Simulation summary

r2SCAN run on Ba2SeH2 (P-3m1), neutral H interstitial, 30-atom cell finished: largest shift of a host atom = 0.140 Å
r2SCAN run on Ca2Al3Si4 (P21), neutral Si interstitial, 36-atom cell finished: largest shift of a host atom = 0.668 Å
r2SCAN run on Ca5CoO6 (No. 12), neutral H in an interstitial position, calculated in a cell of 36 atoms finished: largest shift of a host atom = 0.483 Å
rev-vdW-DF2 run on Sb2SeTe2 (No. 2), neutral Sb self-interstitial, calculated in a cell of 30 atoms finished: largest shift of a host atom = 1.058 Å